Calculated properties

crystal, symmetry, case, functional, vacuum work function [eV], measured
MnSb (manganese antimonide), -, "(10-10) thin film, ~10 Å thick, outermost Sb replaced by As", DFT-LDA, 4.80, -
trigonal Te, P3121, "(0001) surface, 4.0 Å film", HSEsol, 4.24, "Te (A8, P3121): work function 4.76 eV (photoelectric)"
AgTi2, No. 139, "(110) facet, t_film = 4.0 Å", r2SCAN meta-GGA, 3.82, -
AuCu4, R-3m, "(10-11) surface, 9.2 Å film", r2SCAN+rVV10, 4.81, -
NbS2Se2Ta, No. 12, "atomically thin sheet, layer count 2", DFT-LDA, 5.28, -
B11 AgTi, No. 129, "(100) facet, t_film = 5.7 Å", DFT-LDA, 3.97, -
CoCuSi2, No. 31, "(100) facet, t_film = 10.2 Å", DFT (PBEsol), 4.79, -
WC-type niobium nitride, -, "(11-20) facet, t_film = 7.3 Å", DFT (PBE), 3.63, NbN (phase not stated): work function 3.92 eV
BCFe, No. 186, "(10-10) facet, t_film = 4.7 Å", DFT (PBE), 4.68, -
rock-salt TiN, Fm-3m, "(001) surface, 10.5 Å film", DFT-LDA, 3.34, TiN (Fm-3m): work function 3.74 eV
Ag3KSe2, No. 12, "(100) facet, t_film = 15.1 Å", DFT (PBE), 4.07, -
ordered PbS0.8Se0.2, No. 166, "(11-20) facet, t_film = 6.3 Å", DFT (PBE), 4.12, -
TiSiC2, P3m1, "(11-20) surface, 4.8 Å film", DFT (PBE), 4.14, -
ZrSi2, Fddd, "(001) surface, 6.7 Å film", RPBE, 3.37, ZrSi2 (Cmcm): work function 3.9 eV
CoRuSi4, No. 12, "(110) facet, t_film = 7.1 Å", DFT (PBEsol), 4.81, -
AgAu, No. 187, "(11-20) facet, t_film = 7.2 Å", DFT (PBE), 4.62, -